DFT results

* Sr3SiSe in P3m1, no. 156: DFT (PBEsol) computed band gap 0.53 eV